[r²SCAN, with independent particles] SrPdCuAl5 (P4mm): film's extinction coefficient k at 193 nm = 1.68, film's refractive index n at 193 nm = 0.87, thickness for an optical density of 3 at 193 nm = 68 nm
[r2SCAN] Ga₂AlAsTe₃ (#1): density = 5.09 g/cm³, energy above competing phases = 42 meV/atom, cohesive energy = 3.14 eV/atom
[r²SCAN+rVV10] Ag2HgSnTe4 (I-42m): free path beyond which half of the heat is carried at 300 K by the Boltzmann equation in r2SCAN = 26.8 nm, share of the heat-carrying phonons' scattering that is by four-phonon collisions at 300 K by the Boltzmann equation in r2SCAN = 40.6 %, rise in the lattice thermal conductivity in r2SCAN with dispersion forces at 300 K with one isotope of each element = 0.28 %
[HSE06, on the structure from r²SCAN] Ag₃Ga(PO₄)₂ (#12): electronic permittivity in HSE06 = 3.48
[a model fitted to full electron-phonon transport (PBEsol, on bands fitted to HSE06's)] AgZn₂GaSe₄ (#121): best power factor with electrons, as a mean over directions, by a model fitted to full matrix elements = 7.0 μW/(cm K²)
[perturbation theory (r²SCAN+U)] Ba₃SrMo₄O₁₆ (#1): electronic permittivity, as AMSET was given it = 3.4
[r2SCAN] LiMgIrSn (#216): density = 8.78 g/cm³, energy above competing phases = -47 meV/atom, cohesive energy = 3.91 eV/atom, states at Fermi level = 0.40 per eV per atom
[r2SCAN] Zn₂TiON₂ (#186), (10-10)-oriented surface: surface energy = 1.53 J/m2
[r²SCAN, from the Fermi surface] TiTe₅ (#63): mean plasma frequency = 2.31 eV
[r²SCAN+rVV10] Mg2ZnSeS2 (Cmc21): Debye mean of the sound speeds = 2.97 km/s, highest sound speed in any direction = 5.72 km/s, lowest sound speed in any direction = 2.45 km/s, acoustic impedance of a polycrystal = 17.1 MRayl, least lattice thermal conductivity at 300 K by Cahill's model = 0.68 W/(m K)
[HSE06] open-framework Si (Si24) (Cmcm): least vertical distance from the electrons' band to the next, near its edge, in HSE06, up to 5 eV = 0.00 eV
[r2SCAN] Sc₃RuAg₂ (#65): net moment = 0.00 μB/atom